DFT results

We ran HSE06 on W replacing Ga, plus added H, near the interface of an amorphous Al2O3 layer on amorphous InGaZnO4 (0.5 Å from interface 1 on the amorphous InGaZnO4 side) (remark: one site in one model; shallow levels aren't counted; the passivant doesn't stay bonded at the defect; includes a wider rearrangement of the stack) and found that its q for E_VBM ≤ EF ≤ E_CBM in a-InGaZnO4 is 4 e.

We ran HSE06 on missing O atom with Cl added, near the boundary of amorphous SiO2 on amorphous InGaZnO4 (6.4 Å from interface 1 on the amorphous InGaZnO4 side) (remark: one site in one model; shallow levels aren't counted) and found that its q for E_VBM ≤ EF ≤ E_CBM in a-InGaZnO4 is 1 e.